formula	space group	system	method	remark	result
ZnInGaO4	R3m	Nb on In's site	hybrid DFT (HSE06)	-	closest niobium–oxygen distance, charge state +2 1.96 Å; Nb dopant offset from the lattice site at q = +2 0.10 Å; closest niobium–oxygen distance, charge state +1 2.05 Å; Nb dopant offset from the lattice site at q = +1 0.05 Å
hafnon (HfSiO₄)	-	point defect Clᵢ	hybrid DFT (HSE06)	the guest may have taken a host atom's site; this charge state isn't settled	closest chlorine–hafnium distance, charge state -3 2.39 Å
zinc-blende SiC	-	point defect Ni_{C}, neutral charge state	PBEsol (partly with r2SCAN force constants) + T-matrix	not checked against measurements; from a small supercell, whose images affect the defect strongly; the force constants are rough	resonance frequency for phonon scattering 2.6 THz
non-crystalline In–Ga–Zn oxide with [In]:[Ga]:[Zn] = 4:1:1	-	O atom (bonded to 2 In and 1 Ga; 2.44 Å from the defect) at an O vacancy (charge 0; the missing O was bonded to 3 In and 1 Ga; nearest metals Ga at 1.5 Å, In at 1.8 Å, In at 2.3 Å, In at 2.8 Å and In at 3.8 Å)	LAK on r2SCAN geometries	such values missed their lab check; a learned potential made the glass	NQCC C_Q for ¹⁷O 4.90 MHz
anation of aqueous [MoCl₄(H₂O)₂] by Cl⁻ to give [MoCl₅(H₂O)]⁻ and H₂O	-	-	ωB97M-V/SMD//B3LYP-D4 with no outer waters	this method missed its lab check; the method's mean absolute error on like measurements is 8.1 log units	log10 of the association constant at 25 °C 7.6; standard Gibbs free energy of reaction at 25 °C -43.1 kJ mol⁻¹
a single Cu adatom on two layers of pseudomorphic Pt on Ru(0001)	-	-	RPBE	not checked against measurements; the added element's arrangement is assumed	hopping barrier along the easiest diffusion direction 0.136 eV
B-doped wurtzite Ga₀.₇₅Sc₀.₂₅N with B on 4.17% of cation sites	-	0 GPa, Ga₃₄Sc₁₂B₂N₄₈ quasirandom supercell, single configuration	r2SCAN+rVV10	not checked against measurements	√(C_33^D/ρ) 7.35 km/s
CH₃CH(CH₃)NC(CH₂)NCH(CH₃)CH₃ adsorbate on NiSi₂(111), Si-terminated	-	-	optB88-vdW//rev-vdW-DF2	the same calculation in rev-vdW-DF2 missed its lab check	E_form (ref. CH₄(g), NH₃(g), H₂(g)) 5.53 eV
Sn on Ga's site near the interface of amorphous SiO2 on amorphous InGaZnO4 (model 2)	-	3.9 Å into the amorphous InGaZnO4 from interface 1	HISS	one site in one model; shallow levels aren't counted	stable defect charge from VBM to CBM of amorphous InGaZnO₄ 1 e
SrCu intermetallic	No. 194	relaxed using the r2SCAN functional	LAK + Boltzmann transport with a constant mean free path	the same calculation in r2SCAN missed its lab check; without dispersion, so weakly bound layers or chains may lie too far apart	low-field Hall coefficient R_0 for H ∥ a at T = 295 K -4.53 ×10⁻¹⁰ m³/C; low-field ordinary R_H (295 K, H ∥ c) 4.09 ×10⁻¹⁰ m³/C; directional mean of the ordinary Hall coefficient for ω_cτ ≪ 1 at 295 K (R_H < 0 for electrons) -1.66 ×10⁻¹⁰ m³/C
Mo(C₆H₆)₂(ads) → Mo(C₆H₆)(ads) + C₆H₆(ads) on Mo₃Si(110) with Si termination	-	-	RPBE//rev-vdW-DF2	this method puts whole depositions too far uphill	ΔE_rxn (species adsorbed separately) -1.77 eV
the gas-phase dissociative ionization e⁻ + Sn(iPr) → Sn + iPr⁺ + 2 e⁻	-	-	B2GP-PLYP-D3(BJ)//ωB97X-D3(BJ)	not checked against measurements; an atom's spin-orbit lowering may be too small	E_th (thermochemical, 0 K) 9.22 eV
α-cristobalite SiO₂(101) slab terminated by 4.9 single Si–OH groups per nm² of surface	-	etch step (*O)3SiCl + HF(g) + H2O(g) → (*O)2SiClF + *OH + H2O(g) (HF breaking the Si-O back bond, with H2O as the proton's relay), 1.63 nm² surface cell	HSE06-D3(BJ)//r2SCAN+rVV10 with a CCSD(T) cluster correction	not checked against measurements	simultaneous adsorption energy of both reactant molecules (below zero when bound) -1.20 eV; reaction energy from separated reactants to separated products 0.33 eV; adsorbed product complex energy with respect to the isolated reactants -0.09 eV
cyclo[CH2CH2CH2CH2CH] adsorbed on Si-terminated tetragonal MoSi2(112)	-	-	RPBE//rev-vdW-DF2	the same calculation in rev-vdW-DF2 missed its lab check	formation energy relative to CH₄(g) and H₂(g) 4.14 eV
reaction Rh(C2H4)2(acac)* + H* → Rh(C2H4)2* + Hacac* on Rh(211)	-	Hacac: acetylacetone (enol), acac: acetylacetonate	harmonic transition-state theory on RPBE//rev-vdW-DF2	only an estimate, as no saddle converged	log10 of the forward rate coefficient in s⁻¹ per surface site at 200 °C, for unit coverages of the reactants 1.0; log10 of the forward rate coefficient in s⁻¹ per surface site at 300 °C, for unit coverages of the reactants 3.3; log10 of the forward rate coefficient in s⁻¹ per surface site at 400 °C, for unit coverages of the reactants 5.0
amorphous Si3N4 with 4.3 NH2 and 4.3 NH per nm²	-	reaction N-H* + Ru(cymene)(chd) → N-Ru(cymene)(chd·H)* (Ru(cymene)(chd) = (1,3-cyclohexadiene)(p-cymene)ruthenium), 1.16 nm² cell, gas at 10 Pa	transition-state theory on optB88-vdW//r2SCAN+rVV10	r2SCAN+rVV10 missed its lab check on sticking probabilities; a lower path may exist; crowded by its periodic images; its edge-sharing tetrahedra may be unusually reactive; one patch of a glass that a learned potential made; the product can fall back, so it assumes a further step that takes 1 s; the slab has a lower form	log10(r_net / s⁻¹) per site at 150 °C, competing reactions neglected -9.3; log10(r_net / s⁻¹) per site at 250 °C, competing reactions neglected -10.4; log10(r_net / s⁻¹) per site at 350 °C, competing reactions neglected -11.1; log10(r_net / s⁻¹) per site at 450 °C, competing reactions neglected -11.6